AgCd2GaSe2S2 in Cm, start: HSE06 by G0W0@HSE06 -> minimum direct energy gap E_g from HSE06-based G₀W₀ 1.45 eV, minimum direct gap minus fundamental gap (G0W0 on HSE06) 0.00 eV
PtIn15Se16S8 in #8 by r2SCAN+rVV10 (remark: the magnetic order is undecided) -> net magnetic moment μ 0.0 μ_B/atom
FeCo5 in #164 by r²SCAN -> maximum local magnetic moment 2.97 μ_B, saturation magnetization 2.17 T, unsigned degree of spin polarisation at E_F 66 %, magnetic energy difference ΔE = E_other − E_FM (lowest-energy other order) 189 meV per magnetic atom
BaCa17Ga18Se18S27 in P3m1 by HSE -> theoretical bandgap 1.8 eV